First-principles data

formula & symmetry & system & theory & volume per atom [Å³ per atom] \\
\hline
CaMn$_{2}$O$_{5}$ & Pmmn & +3% uniaxial strain along [001] & SevenNet-0 (machine-learned potential) & 11.0 \\